Mg₃₈O₃₈S₃ (P2, #3) was studied in r2SCAN+rVV10, where its magnetic moment equals 0.00 Bohr magnetons per atom. Within r2SCAN meta-GGA, Na₅Tl₂Cl₇ (Cmmm, #65) is found to have an average volume per atom of 25.2 Å³/atom. Within r2SCAN+U, VO(PO₄) (P4/nmm, #129) is found to have a computed energy gap of 1.84 eV. K₃LaF₆ (P3̄m1, #164) was studied in r2SCAN meta-GGA, where its density equals 3.33 g/cm³, its energy relative to competing phases equals 71 meV per atom and its E_coh equals 4.69 eV/atom.